Computed values

Q: What does hybrid DFT (HSE06) give for intermetallic V4W (space group R-3m, rhombohedral) (under 12 GPa)?
A: The volume is 13 Å³ per atom.

Q: What does DFT (r2SCAN) give for intermetallic Ir2RhAl3 (space group Cmmm, orthorhombic) (+2% equibiaxial strain in (001))?
A: The volume is 14 Å³ per atom.